compound & functional & remark & result \\
\hline
reaction MoCp(CO)2(NO)* + O* → Mo(cyclo[CCHCHCHCH])(CO)2(NO)* + OH* on Mo(110) & harmonic transition-state theory on RPBE//rev-vdW-DF2 & a much lower path may exist; further bonds break past the saddle & log10 of the forward rate constant in s⁻¹ (200 °C, per site at unit coverages) -13.8; log10 of the forward rate constant in s⁻¹ (300 °C, per site at unit coverages) -9.0; log10 of the forward rate constant in s⁻¹ (400 °C, per site at unit coverages) -5.7 \\
decomposition SiI$_{2}$* → SiI* + I* over Si-terminated PtSi(011), indexed with b < a < c & harmonic transition-state theory on optB88-vdW//rev-vdW-DF2 & the same calculation in rev-vdW-DF2 missed its lab check on barriers & log10 of the forward rate constant in s⁻¹ (200 °C) 11.7; log10 of the forward rate constant in s⁻¹ (300 °C) 11.9; log10 of the forward rate constant in s⁻¹ (400 °C) 11.9; log10 of the backward rate constant in s⁻¹ (300 °C, per site at unit coverages) 7.8; log10 of the reaction probability per collision from the gas (300 °C) 0.0 \\
loss of one O atom from adsorbed COOH to the Ru(10$\bar{1}$5) surface, leaving COH* and O* & harmonic transition-state theory on optB88-vdW//rev-vdW-DF2 & the same calculation in rev-vdW-DF2 missed its lab check on barriers & log10 of the forward rate constant in s⁻¹ (200 °C) 2.2; log10 of the forward rate constant in s⁻¹ (300 °C) 4.0; log10 of the forward rate constant in s⁻¹ (400 °C) 5.2; log10 of the backward rate constant in s⁻¹ (300 °C, per site at unit coverages) -0.9 \\
the reaction SiF3I* → SiF2I* + F* on Si-terminated hexagonal MoSi2(10-11) & harmonic transition-state theory on optB88-vdW//rev-vdW-DF2 & the same calculation in rev-vdW-DF2 missed its lab check on barriers; a lower path, on which other bonds change too, may exist; further bonds break past the saddle & log10 of the forward rate constant in s⁻¹ (200 °C) 0.5; log10 of the forward rate constant in s⁻¹ (300 °C) 2.5; log10 of the forward rate constant in s⁻¹ (400 °C) 4.0; log10 of the backward rate constant in s⁻¹ (300 °C, per site at unit coverages) -2.4; log10 of the reaction probability per collision from the gas (300 °C) -10.2 \\